Computed values

Crystal & Space group & Theory & Result \\
\hline
RbCrF$_{5}$ & No. 26 & r2SCAN+U & Curie Weiss temperature -14 K \\
Li3Cu2F7 & Cmc21 & r2SCAN & nearest neighbours (Cu–F) 1.87 Å; nearest neighbours (Li–F) 1.90 Å \\
Nb$_{5}$VW$_{4}$ & No. 123 & r2SCAN & states at the Fermi level 0.79 per eV per atom \\
NbV$_{2}$S & No. 63 & r2SCAN & net moment 0.00 μB per atom \\
NiIrAu & No. 129 & r2SCAN & energy of formation 0.05 eV per atom \\
Pd$_{2}$ZnAl$_{6}$ & No. 12 & r2SCAN & nearest neighbours (Al–Al) 2.70 Å; nearest neighbours (Pd–Al) 2.72 Å; nearest neighbours (Zn–Al) 2.75 Å \\
Np2Se5 & P42/nmc & r2SCAN & reflectance (450 nm) 27 %; reflectance (550 nm) 26 %; reflectance (633 nm) 41 %; reflectance (650 nm) 44 % \\
RbCd(SCN)3 & P21/c & r2SCAN & electron mass (at 17° from c) 1.8 m_e; electron mass (at 17° from the normal to the bc plane) 2.7 m_e; electron mass (along b) 4.3 m_e \\